Q: What does PBEsol give for polar orthorhombic (space group No. 29) ZrO₂ co-substituted with Gd (6.25% of cation sites) and Si (3.12% of cation sites) plus compensating O-site vacancies (1.56% of O sites) (σ = 0, Zr₂₉Gd₂SiO₆₃ SQS (one configuration), homogeneous P reversal through P4_2/nmc) (remark: the same calculation in r2SCAN+rVV10 missed its lab check; real films switch at far lower fields)?
A: The intrinsic coercive field from the path's steepest slope (forward) is 9.1 MV/cm and the intrinsic coercive field from the path's steepest slope (backward) is 6.1 MV/cm.

Task: estimate the LDA result for polar orthorhombic (Pca21) ZrO2 with Mg on 3.12% of the cation sites and compensating vacancies on 1.56% of the O sites ((111) film at +2% biaxial strain, one quasi-random Zr31MgO63 cell, uniform polarization reversal through the tetragonal structure) (remark: the same calculation in r2SCAN+rVV10 missed its lab check; real films switch at far lower fields).
Answer: intrinsic coercive field from the path's steepest slope (forward) 6.3 MV/cm and intrinsic coercive field from the path's steepest slope (backward) 5.3 MV/cm

Q: What does r2SCAN+rVV10 give for Y/Ta co-substituted Pca2₁ Hf₀.₅Zr₀.₅O₂ (Y on 12.5% of cation sites, Ta on 12.5% of cation sites) (σ = 0, Hf₁₂Zr₁₂Y₄Ta₄O₆₄ SQS (one configuration), homogeneous P reversal through Pbcm, O anions traversing the metal planes) (remark: this method missed its lab check; real films switch at far lower fields)?
A: The intrinsic coercive field from the path's steepest slope (forward) is 15.4 MV/cm and the intrinsic coercive field from the path's steepest slope (backward) is 16.0 MV/cm.

Task: estimate the r²SCAN result for polar orthorhombic (Pca21) ZrO2 with Ti on 6.25% of the cation sites ((001) film at 0% biaxial strain, one quasi-random Zr30Ti2O64 cell, uniform polarization reversal with the polar and spacer layers swapping roles) (remark: the same calculation in r2SCAN+rVV10 missed its lab check; real films switch at far lower fields).
Answer: intrinsic coercive field from the path's steepest slope (forward) 8.1 MV/cm and intrinsic coercive field from the path's steepest slope (backward) 8.1 MV/cm

Task: estimate the r2SCAN+rVV10 result for Pca2₁ HfO₂ with 3.12% Mg on cation sites, compensated by vacancies on 1.56% of O sites ((111) thin film, in-plane biaxial strain -2%, one Hf₃₁MgO₆₃ quasirandom supercell, homogeneous ferroelectric switching with the path passing through the tetragonal polymorph) (remark: this method missed its lab check; real films switch at far lower fields).
Answer: intrinsic coercive field from the path's steepest slope (forward) 14.3 MV/cm and intrinsic coercive field from the path's steepest slope (backward) 11.9 MV/cm

Q: What does r2SCAN+rVV10 give for polar orthorhombic (space group No. 29) ZrO₂ with Y on 6.25% of cation sites, compensating V_O on 1.56% and uncompensated V_O on 1.56% of O sites (no applied stress, Zr₃₀Y₂O₆₂ quasirandom supercell (one configuration), homogeneous reversal via polar-spacer layer interchange) (remark: this method missed its lab check; real films switch at far lower fields)?
A: The intrinsic coercive field from the path's steepest slope (forward) is 7.1 MV/cm and the intrinsic coercive field from the path's steepest slope (backward) is 6.8 MV/cm.

Q: What does r²SCAN give for polar orthorhombic (Pca21) ZrO2 ((001) film at +3% biaxial strain, uniform polarization reversal with oxygen crossing the cation planes, through Pbcm) (remark: the same calculation in r2SCAN+rVV10 missed its lab check; real films switch at far lower fields)?
A: The intrinsic coercive field from the path's steepest slope (forward) is 14.7 MV/cm and the intrinsic coercive field from the path's steepest slope (backward) is 14.8 MV/cm.

Q: What does r2SCAN+rVV10 give for Pca2₁ HfO₂ with 3.12% Ca on cation sites, compensated by vacancies on 1.56% of O sites ((001) thin film, in-plane biaxial strain -1%, one Hf₃₁CaO₆₃ quasirandom supercell, homogeneous ferroelectric switching with the path passing through the tetragonal polymorph) (remark: this method missed its lab check; real films switch at far lower fields)?
A: The intrinsic coercive field from the path's steepest slope (forward) is 15.2 MV/cm and the intrinsic coercive field from the path's steepest slope (backward) is 12.5 MV/cm.

Q: What does LDA give for Pca2₁ Hf₀.₅Zr₀.₅O₂ with 6.25% Ga on cation sites, compensated by vacancies on 1.56% of O sites ((001) thin film, in-plane biaxial strain -1%, one Hf₁₅Zr₁₅Ga₂O₆₃ quasirandom supercell, homogeneous ferroelectric switching with the path passing through the tetragonal polymorph) (remark: the same calculation in r2SCAN+rVV10 missed its lab check; real films switch at far lower fields)?
A: The intrinsic coercive field from the path's steepest slope (forward) is 8.8 MV/cm and the intrinsic coercive field from the path's steepest slope (backward) is 5.4 MV/cm.

Q: What does PBEsol give for polar orthorhombic (Pca21) HfO2 with La on 3.12% of the cation sites and Nb on 3.12% of the cation sites (stress-free, one quasi-random Hf30LaNbO64 cell, uniform polarization reversal through the tetragonal structure) (remark: the same calculation in r2SCAN+rVV10 missed its lab check; real films switch at far lower fields)?
A: The intrinsic coercive field from the path's steepest slope (forward) is 16.0 MV/cm and the intrinsic coercive field from the path's steepest slope (backward) is 15.4 MV/cm.

Q: What does LDA give for polar orthorhombic (Pca21) Hf₀.₅Zr₀.₅O₂ with Ce on 9.38% of the cation sites (σ = 0, Zr₁₅Hf₁₄Ce₃O₆₄ SQS (one configuration), homogeneous P reversal through P4_2/nmc) (remark: the same calculation in r2SCAN+rVV10 missed its lab check; real films switch at far lower fields)?
A: The intrinsic coercive field from the path's steepest slope (forward) is 10.6 MV/cm and the intrinsic coercive field from the path's steepest slope (backward) is 9.9 MV/cm.

Task: estimate the PBEsol result for Pca2₁ HfO₂ with 3.12% Ba on cation sites, compensated by vacancies on 1.56% of O sites (no applied stress, Hf₃₁BaO₆₃ quasirandom supercell (one configuration), homogeneous reversal via polar-spacer layer interchange) (remark: the same calculation in r2SCAN+rVV10 missed its lab check; another path to the same state is lower; real films switch at far lower fields).
Answer: intrinsic coercive field from the path's steepest slope (forward) 15.8 MV/cm and intrinsic coercive field from the path's steepest slope (backward) 13.6 MV/cm

Q: What does r2SCAN+rVV10 give for polar orthorhombic (Pca21) ZrO2 with Ce on 12.5% of the cation sites, with the dopants filling adjacent cation planes in turn, normal to the polar phase's c axis (stress-free, Zr28Ce4O64 cell, uniform polarization reversal with the polar and spacer layers swapping roles) (remark: this method missed its lab check; real films switch at far lower fields)?
A: The intrinsic coercive field from the path's steepest slope (forward) is 5.2 MV/cm and the intrinsic coercive field from the path's steepest slope (backward) is 5.2 MV/cm.

Task: estimate the PBEsol result for wurtzite AlN ((0001) film at -3% biaxial strain, uniform polarization reversal through the layered hexagonal structure) (remark: the same calculation in r2SCAN+rVV10 missed its lab check; real films switch at far lower fields).
Answer: intrinsic coercive field from the path's steepest slope (forward) 50.2 MV/cm and intrinsic coercive field from the path's steepest slope (backward) 50.3 MV/cm

Task: estimate the r²SCAN result for O-deficient orthorhombic Pca2_1 HfO₂ with uncompensated vacancies on 4.69% of the O sites (uniform P → −P switching, O through the cation planes via Pbcm, unstressed Hf₃₂O₆₁ cell) (remark: the same calculation in r2SCAN+rVV10 missed its lab check; real films switch at far lower fields).
Answer: intrinsic coercive field from the path's steepest slope (forward) 16.2 MV/cm and intrinsic coercive field from the path's steepest slope (backward) 16.3 MV/cm

Task: estimate the r²SCAN result for wurtzite Ga₀.₇₅Sc₀.₂₅N doped with 16.7% B on the cation sites (zero stress, one Ga₂₈Sc₁₂B₈N₄₈ SQS supercell, coherent switching path through the planar layered-hexagonal structure) (remark: the same calculation in r2SCAN+rVV10 missed its lab check; real films switch at far lower fields).
Answer: intrinsic coercive field from the path's steepest slope (forward) 24.6 MV/cm and intrinsic coercive field from the path's steepest slope (backward) 25.1 MV/cm

Q: What does r²SCAN give for In/Ta co-substituted Pca2₁ Hf₀.₅Zr₀.₅O₂ (In on 6.25% of cation sites, Ta on 6.25% of cation sites) (no applied stress, Hf₁₄Zr₁₄In₂Ta₂O₆₄ quasirandom supercell (one configuration), homogeneous reversal via polar-spacer layer interchange) (remark: the same calculation in r2SCAN+rVV10 missed its lab check; another path to the same state is lower; real films switch at far lower fields)?
A: The intrinsic coercive field from the path's steepest slope (forward) is 13.9 MV/cm and the intrinsic coercive field from the path's steepest slope (backward) is 11.4 MV/cm.

Q: What does r2SCAN+rVV10 give for polar orthorhombic (Pca21) Hf0.5Zr0.5O2 with Ca on 3.12% of the cation sites and compensating vacancies on 1.56% of the O sites ((111) film at -1% biaxial strain, one quasi-random Zr16Hf15CaO63 cell, uniform polarization reversal with the polar and spacer layers swapping roles) (remark: this method missed its lab check; real films switch at far lower fields)?
A: The intrinsic coercive field from the path's steepest slope (forward) is 10.2 MV/cm and the intrinsic coercive field from the path's steepest slope (backward) is 9.0 MV/cm.

Q: What does PBEsol give for polar orthorhombic (Pca21) ZrO2 with Sc on 6.25% of the cation sites, compensating vacancies on 1.56% of the O sites and uncompensated vacancies on 1.56% of the O sites (stress-free, one quasi-random Zr30Sc2O62 cell, uniform polarization reversal with oxygen crossing the cation planes, through Pbcm) (remark: the same calculation in r2SCAN+rVV10 missed its lab check; real films switch at far lower fields)?
A: The intrinsic coercive field from the path's steepest slope (forward) is 14.3 MV/cm and the intrinsic coercive field from the path's steepest slope (backward) is 13.9 MV/cm.

Task: estimate the LDA result for Y/F co-substituted polar orthorhombic ZrO₂, Y at 3.12% of the cation sublattice and F at 1.56% of the anion sublattice (no applied stress, Zr₃₁YO₆₃F quasirandom supercell (one configuration), homogeneous reversal via polar-spacer layer interchange) (remark: the same calculation in r2SCAN+rVV10 missed its lab check; real films switch at far lower fields).
Answer: intrinsic coercive field from the path's steepest slope (forward) 10.1 MV/cm and intrinsic coercive field from the path's steepest slope (backward) 8.7 MV/cm

Q: What does LDA give for Pca2₁ Hf₀.₅Zr₀.₅O₂ with 6.25% Y on cation sites, compensated by vacancies on 1.56% of O sites ((001) thin film, in-plane biaxial strain -3%, one Hf₁₅Zr₁₅Y₂O₆₃ quasirandom supercell, homogeneous ferroelectric switching with the path passing through the tetragonal polymorph) (remark: the same calculation in r2SCAN+rVV10 missed its lab check; real films switch at far lower fields)?
A: The intrinsic coercive field from the path's steepest slope (forward) is 9.1 MV/cm and the intrinsic coercive field from the path's steepest slope (backward) is 8.2 MV/cm.

Task: estimate the r2SCAN+rVV10 result for Al/Ta co-substituted Pca2₁ HfO₂ (Al on 6.25% of cation sites, Ta on 6.25% of cation sites) (σ = 0, Hf₂₈Al₂Ta₂O₆₄ SQS (one configuration), homogeneous P reversal through Pbcm, O anions traversing the metal planes) (remark: this method missed its lab check; real films switch at far lower fields).
Answer: intrinsic coercive field from the path's steepest slope (forward) 16.3 MV/cm and intrinsic coercive field from the path's steepest slope (backward) 16.6 MV/cm

Task: estimate the r2SCAN+rVV10 result for Gd/Nb co-substituted Pca2₁ HfO₂ (Gd on 6.25% of cation sites, Nb on 6.25% of cation sites) (no applied stress, Hf₂₈Gd₂Nb₂O₆₄ quasirandom supercell (one configuration), homogeneous reversal via polar-spacer layer interchange) (remark: this method missed its lab check; another path to the same state is lower; real films switch at far lower fields).
Answer: intrinsic coercive field from the path's steepest slope (forward) 14.3 MV/cm and intrinsic coercive field from the path's steepest slope (backward) 14.7 MV/cm

Task: estimate the PBEsol result for In/Ta co-substituted Pca2₁ Hf₀.₅Zr₀.₅O₂ (In on 12.5% of cation sites, Ta on 12.5% of cation sites) (σ = 0, Hf₁₂Zr₁₂In₄Ta₄O₆₄ SQS (one configuration), homogeneous P reversal through Pbcm, O anions traversing the metal planes) (remark: the same calculation in r2SCAN+rVV10 missed its lab check; real films switch at far lower fields).
Answer: intrinsic coercive field from the path's steepest slope (forward) 17.6 MV/cm and intrinsic coercive field from the path's steepest slope (backward) 15.8 MV/cm